Computed values

At the HSE12s+SOC level, Sr4Au3Sb [I4/mmm] (+2% biaxial strain in the (001) plane, other dimensions held) shows an electronic density of states near the Fermi level (within about 0.2 eV) of 0.441 states/eV per atom, an elastic strain energy of 6.902 meV per atom and an average in-plane stress (σ_xx + σ_yy)/2 (tensile > 0) of 1.735 GPa.

According to r2SCAN, BaPtCdGa2 [I-4m2] has an electronic density of states near the Fermi level (within about 0.2 eV) of 0.617 states/eV per atom.

At the PBEsol level, TiFe4Zn [F-43m] (-0.8% biaxial strain in the (110) plane) (remark: doubtful) shows an electronic density of states near the Fermi level (within about 0.2 eV) of 0.645 states/eV per atom, a spin polarization near the Fermi level of 11.67 %, a maximum site-projected spin moment of 1.570 μB, an elastic strain energy of 2.056 meV per atom and an average in-plane stress (σ_xx + σ_yy)/2 (tensile > 0) of -3.013 GPa.

According to r2SCAN, Mo2RuCo [P4/mmm] has an electronic density of states near the Fermi level (within about 0.2 eV) of 0.825 states/eV per atom, a mean carrier speed at the Fermi energy of 5.277 10⁵ m/s, a polycrystalline shear modulus in the Voigt-Reuss-Hill approximation of 121.3 GPa, a modulus of elasticity (Hill average) of 318.7 GPa, an elastic stiffness c11 of 368.3 GPa and an elastic stiffness c12 of 265.1 GPa.

In experiments on FeNi3 (phase not stated), the ordered moment is 2.91 μB (for Fe). According to HSE06, FeNi3 [I4/mmm] has an electronic density of states near the Fermi level (within about 0.2 eV) of 0.306 states/eV per atom, a spin polarization near the Fermi level of -33.87 % and a maximum site-projected spin moment of 3.401 μB.

At the TM level, Y3Ir [Cmcm] (at 8 GPa) shows an electronic density of states near the Fermi level (within about 0.2 eV) of 1.038 states/eV per atom.

At the r2SCAN level, Y3Ga2SiGe [Cm] shows an electronic density of states near the Fermi level (within about 0.2 eV) of 0.489 states/eV per atom.

At the r²SCAN+D3(BJ) level, Ca3YPt4 [I4/mmm] (-0.75% uniaxial strain along [001]) shows an electronic density of states near the Fermi level (within about 0.2 eV) of 0.297 states/eV per atom, an elastic strain energy of 0.309 meV per atom and a longitudinal stress in uniaxial tension (+) or compression (−) of -0.633 GPa.

According to WC, YFeB [P4/nmm] has an electronic density of states near the Fermi level (within about 0.2 eV) of 1.040 states/eV per atom, a spin polarization near the Fermi level of -16.16 % and a maximum site-projected spin moment of 0.683 μB.

According to HSE06, Hf3Fe [Pm-3n] (remark: not the ground state) has an electronic density of states near the Fermi level (within about 0.2 eV) of 0.732 states/eV per atom, a spin polarization near the Fermi level of -4.16 % and a maximum site-projected spin moment of 3.228 μB.

At the r2SCAN level, Mo2N [I41/amd] shows an electronic density of states near the Fermi level (within about 0.2 eV) of 0.657 states/eV per atom.

At the PBEsol+SOC level, B2 RuAl shows an electronic density of states near the Fermi level (within about 0.2 eV) of 0.772 states/eV per atom and a mean carrier speed at the Fermi energy of 5.594 10⁵ m/s.